Simulation summary

At the LDA level, CaZnAsI [R-3m] shows a mean electron effective mass of 0.12 electron masses.
At the BEEF-vdW level, ordered GeS0.4Se0.6 [I4/mmm] (remark: doubtful: the gap is so narrow that the bands may be inverted) shows a mean electron effective mass of 0.17 electron masses.